Calculations on a Zn atom (bonded to 4 O; 3.73 Å from the defect) at interstitial H (charge -1; as H on metal; nearest metals In at 1.7 Å, Ga at 2.8 Å, Ga at 3.5 Å and Zn at 3.7 Å) in reduced-density amorphous InGaZnO4 (ρ = 4.75 g cm⁻³) with r2SCAN (remark: such values missed their lab check; a learned potential made the glass; usually not the lowest form at this charge) yield a zinc-67 quadrupolar coupling C_Q of 43.9 MHz and a quadrupole asymmetry parameter η of 0.56.